formula & space group & system & theory & remark & result & lab value \\
\hline
Ti$_2$GaC MAX phase & - & +1.2% uniaxial strain along [0001] & r2SCAN & - & lattice parameter a 3.065 Å; cell length c 13.52 Å; density ρ 5.357 g/cm³; mean nearest-neighbour distance 2.295 Å; min. Ga–1NN distance 2.847 Å; longest Ga bond length in the first coordination shell 3.065 Å & unstrained Ti2GaC (MAX phase, P63/mmc): a = 3.07, c = 13.52 Å \\
Zr3TiS8 & R-3m & - & HSE06+D3 & - & lattice parameter a 7.198 Å; cell length c 18.27 Å; density ρ 3.512 g/cm³; mean nearest-neighbour distance 2.483 Å; min. Zr–1NN distance 2.538 Å; longest Zr bond length in the first coordination shell 2.551 Å & - \\
Au-Cu-Ga compound Au$_4$CuGa & Cmmm, no. 65 & - & r2SCAN & - & lattice parameter a 4.130 Å; b 11.35 Å; cell length c 4.133 Å; density ρ 15.80 g/cm³; mean nearest-neighbour distance 2.707 Å & - \\
Ta$_3$SBr$_7$ & Cm, no. 8 & +1.5% uniaxial strain along [010] & r2SCAN+D3(BJ) & - & lattice parameter a 12.23 Å; b 7.193 Å; cell length c 8.776 Å; density ρ 6.780 g/cm³; mean nearest-neighbour distance 2.555 Å; min. Ta–1NN distance 2.393 Å & - \\
tungsten selenide (WSe$_2$) & P-6m2, no. 187 & +1.5% biaxial strain in the (0001) plane & HSE06+D3 & - & lattice parameter a 3.315 Å; cell length c 20.18 Å; density ρ 8.865 g/cm³; mean nearest-neighbour distance 2.524 Å; min. W–1NN distance 2.524 Å; longest W bond length in the first coordination shell 2.524 Å & unstrained WSe2 (2H, P63/mmc): density 9.4 g/cm³ \\
V-Ni-Rh compound V$_2$NiRh & Cmcm, no. 63 & - & r2SCAN & - & lattice parameter a 5.835 Å; b 6.468 Å; cell length c 5.363 Å; density ρ 8.647 g/cm³; mean nearest-neighbour distance 2.463 Å; min. V–1NN distance 2.355 Å & - \\
platinum selenide (Pt$_2$Se$_3$) & R-3m, no. 166 & - & r2SCAN+rVV10 & - & lattice parameter a 3.744 Å; cell length c 50.27 Å; density ρ 10.24 g/cm³; mean nearest-neighbour distance 2.487 Å & - \\
barium vanadium oxide (BaV$_3$O$_8$) & C2/m, no. 12 & +1% biaxial strain in the (001) plane & r2SCAN & - & lattice parameter a 8.826 Å; b 5.576 Å; cell length c 7.477 Å; density ρ 3.778 g/cm³; mean nearest-neighbour distance 1.809 Å; min. V–1NN distance 1.662 Å & - \\
ruthenium silver fluoride (RuAgF$_6$) & R-3, no. 148 & +2.4% uniaxial strain along [0001] & HSE06 & - & lattice parameter a 5.510 Å; cell length c 15.57 Å; density ρ 3.928 g/cm³; mean nearest-neighbour distance 1.939 Å; min. F–1NN distance 1.863 Å; longest F bond length in the first coordination shell 1.863 Å & - \\
Ta-Zn compound Ta$_2$Zn & Fmmm, no. 69 & - & PBEsol & - & lattice parameter a 3.522 Å; b 4.305 Å; cell length c 13.05 Å; density ρ 14.35 g/cm³; mean nearest-neighbour distance 2.764 Å & - \\
Fe-Al compound Fe$_7$Al & I4/mmm, no. 139 & +1.2% biaxial strain in the (001) plane & PBEsol & - & lattice parameter a 4.003 Å; cell length c 11.16 Å; density ρ 7.757 g/cm³; mean nearest-neighbour distance 2.418 Å; min. Fe–1NN distance 2.400 Å; longest Fe bond length in the first coordination shell 2.904 Å & - \\
V-Cr-Fe compound VCrFe & P4/nmm, no. 129 & - & PBEsol & - & lattice parameter a 2.852 Å; cell length c 8.470 Å; density ρ 7.654 g/cm³; mean nearest-neighbour distance 2.428 Å & - \\
C$_{18}$H$_{12}$N$_6$NiS$_4$ & P-1, no. 2 & at 4 GPa & r2SCAN+D3(BJ) & - & lattice parameter a 6.897 Å; b 8.431 Å; cell length c 8.817 Å; density ρ 1.933 g/cm³; mean nearest-neighbour distance 1.205 Å; min. C–1NN distance 1.075 Å & - \\
permingeatite (Cu$_3$SbSe$_4$) & - & -0.75% biaxial strain in the (110) plane & r2SCAN & - & lattice parameter a 5.664 Å; cell length c 11.21 Å; density ρ 5.803 g/cm³; mean nearest-neighbour distance 2.419 Å; min. Sb–1NN distance 2.600 Å; longest Sb bond length in the first coordination shell 2.610 Å & unstrained Cu3SbSe4 (permingeatite, I-42m): density 5.82 g/cm³ (calculated from X-ray cell); unstrained Cu3SbSe4 (tetragonal, I-42m): a = 5.654, c = 11.256 Å \\
Mn3Pt4Ni4 & Immm & - & PBEsol & not the ground state & lattice parameter a 2.695 Å; b 3.530 Å; cell length c 29.39 Å; density ρ 14.02 g/cm³; mean nearest-neighbour distance 2.550 Å; min. Mn–1NN distance 2.532 Å & - \\
cubic TiS$_2$ & Fd-3m, no. 227 & - & r2SCAN & - & lattice parameter a 9.809 Å; density ρ 3.152 g/cm³; mean nearest-neighbour distance 2.428 Å; min. Ti–1NN distance 2.428 Å; longest Ti bond length in the first coordination shell 2.428 Å & TiS2 (P-3m1): density 3.22 g/cm³ (approximate) \\
ordered SrMg$_{0.5}$Cd$_{1.5}$ & Cm, no. 8 & - & r2SCAN & doubtful: two programs disagree under PBEsol & lattice parameter a 11.71 Å; cell length c 8.183 Å & - \\
ruthenium indium fluoride (RuInF$_6$) & R-3m, no. 166 & - & PBEsol & not the ground state; doubtful & lattice parameter a 7.586 Å; cell length c 7.390 Å & - \\
Sc-Zr-Co compound ScZr$_3$Co$_8$ & R3m, no. 160 & - & r2SCAN & - & lattice parameter a 4.825 Å; cell length c 23.64 Å; density ρ 8.258 g/cm³; mean nearest-neighbour distance 2.538 Å & - \\
potassium magnesium fluoride (K$_3$Mg$_2$F$_7$) & I4/mmm, no. 139 & -3% biaxial strain in the (001) plane & r2SCAN & - & lattice parameter a 3.841 Å; cell length c 21.43 Å; density ρ 3.139 g/cm³; mean nearest-neighbour distance 2.134 Å; min. K–1NN distance 2.651 Å; longest K bond length in the first coordination shell 2.789 Å & - \\
barium platinum phosphide (BaPt$_2$P) & I4$_1$/amd, no. 141 & +3% biaxial strain in the (110) plane & r2SCAN & - & lattice parameter a 5.222 Å; cell length c 15.65 Å; density ρ 8.715 g/cm³; mean nearest-neighbour distance 2.625 Å; min. Ba–1NN distance 3.443 Å; longest Ba bond length in the first coordination shell 3.823 Å & - \\
ordered In$_{0.4}$Ga$_{0.6}$As$_{0.4}$Sb$_{0.6}$ & Imm2, no. 44 & - & r2SCAN & - & lattice parameter a 4.326 Å; b 4.328 Å; cell length c 30.68 Å; density ρ 5.515 g/cm³; mean nearest-neighbour distance 2.617 Å & - \\
Se & R-3m, no. 166 & - & r2SCAN+D3(BJ) & doubtful & lattice parameter a 3.419 Å & - \\
Zr$_3$Ni$_4$Ge$_2$Si$_2$ & Immm, no. 71 & - & r2SCAN & - & lattice parameter a 3.872 Å; b 6.433 Å; cell length c 12.83 Å; density ρ 7.377 g/cm³; mean nearest-neighbour distance 2.472 Å; min. Si–1NN distance 2.355 Å & - \\
Ta-Cr compound Ta$_3$Cr$_2$ & I4/mmm, no. 139 & +3.6% biaxial strain in the (001) plane & r2SCAN & - & lattice parameter a 3.226 Å; cell length c 15.35 Å; density ρ 13.45 g/cm³; mean nearest-neighbour distance 2.701 Å; min. Ta–1NN distance 2.691 Å; longest Ta bond length in the first coordination shell 3.226 Å & - \\
ordered In$_{0.6}$Sc$_{0.4}$N & C2/m, no. 12 & +1% uniaxial strain along [001] & r2SCAN & - & lattice parameter a 10.72 Å; b 3.262 Å; cell length c 8.059 Å; density ρ 6.817 g/cm³; mean nearest-neighbour distance 2.282 Å; min. Sc–1NN distance 2.258 Å & - \\
hafnium oxide (Hf$_4$O) & Pm-3m, no. 221 & - & r2SCAN & - & lattice parameter a 4.482 Å; density ρ 13.47 g/cm³; mean nearest-neighbour distance 2.426 Å & - \\
ordered In$_{0.75}$Ga$_{0.25}$P$_{0.25}$As$_{0.75}$ & Cm, no. 8 & -1% biaxial strain in the (001) plane & r2SCAN & - & lattice parameter a 13.81 Å; b 4.162 Å; cell length c 7.334 Å; density ρ 5.348 g/cm³; mean nearest-neighbour distance 2.508 Å; min. P–1NN distance 2.395 Å & - \\
Rb4ZnCdPbSn & Cm & - & HSE06 & - & lattice parameter a 8.654 Å; b 11.56 Å; cell length c 6.782 Å; density ρ 4.140 g/cm³; mean nearest-neighbour distance 3.299 Å; interaxial angle β in the conventional cell 90.92 deg & - \\
Zr$_6$C$_3$N & C2, no. 5 & - & r2SCAN & - & lattice parameter a 5.722 Å; b 10.00 Å; cell length c 5.720 Å; density ρ 6.405 g/cm³; mean nearest-neighbour distance 2.275 Å; interaxial angle β in the conventional cell 108.9 deg & - \\
HfOI$_2$ & R3m, no. 160 & at 1.5 GPa & HSE06+D3 & - & lattice parameter a 3.665 Å; cell length c 23.53 Å; density ρ 8.159 g/cm³; mean nearest-neighbour distance 2.591 Å; min. O–1NN distance 2.116 Å; longest O bond length in the first coordination shell 2.116 Å & - \\
NbTi$_2$SiC$_4$ & P3m1, no. 156 & - & r2SCAN & - & lattice parameter a 3.274 Å; cell length c 10.91 Å; density ρ 4.340 g/cm³; mean nearest-neighbour distance 1.990 Å & - \\